Simulation summary

## ZrGeO4 (Cmmm)
DFT-r2SCAN results
bulk modulus: 229 GPa
observed: ZrGeO4 (I41/a): bulk modulus 238 GPa